Q: What does GGA-PBEsol give for the (0001) hexagonal ordered Hf₀.₂₅Zr₀.₇₅ surface (P6₃/mmc) (d_slab = 7.6 Å)?
A: The average nearest-neighbor distance ⟨dNN⟩ is 3.055 Å, the vertical distance between the film's topmost and bottommost nuclei is 4.911 Å and the smallest interatomic separation is 3.046 Å.

Task: estimate the GGA-PBE result for orthorhombic ordered Cd₀.₂₅Mg₀.₇₅O (Amm2).
Answer: direction-averaged hole mass mh (harmonic mean) 1.294 m0

Q: What does PBE+D3(BJ) give for a neutral nitrogen vacancy (V_N) in willemite-II N₄Si₃ (I4̄3d) (N-rich case, periodic cell with 28 atoms) (remark: doubtful: it includes the strain energy of another functional's geometry)?
A: The defect formation enthalpy ΔHf is 5.6 eV.

Q: What does r²SCAN give for the (112̄0) wurtzite MgTe surface (P6₃mc) (d_slab = 11.4 Å)?
A: The VBM depth below vacuum is 6.2 eV.

Task: estimate the GGA-PBE result for the (112̄0) rhombohedral ordered GaP₀.₄As₀.₆ surface (R3m) (d_slab = 8.0 Å).
Answer: average nearest-neighbor distance ⟨dNN⟩ 2.404 Å, vertical distance between the film's topmost and bottommost nuclei 6.679 Å and smallest interatomic separation 2.349 Å

Q: What does GGA-PBE give for neutral antisite gallium on the phosphorus sublattice (Ga_P) (site 4 of 4) in trigonal AlAs₂Ga₅P₄ (P3m1) (36 atoms/cell)?
A: The average displacement of first-nearest-neighbor atoms away from the defect site is 0.075 Å and the maximum host-atom displacement is 0.089 Å.

Q: What does GGA-PBEsol give for Sb4Se3Te3 (C2/m) (remark: doubtful: it includes the strain energy of another functional's geometry)?
A: The formation energy from the elements is -0.2 eV per atom.

Task: estimate the GGA-PBE result for In4AlP2As3 (C2).
Answer: calculated minimum direct band gap 0.642 eV